## orthorhombic Ta2Mo3W3 [Pmmn, No. 59], 2 + 2 superlattice
DFT (r2SCAN) results
mean distance from Mo to its 8 nearest neighbours: 2.759 Å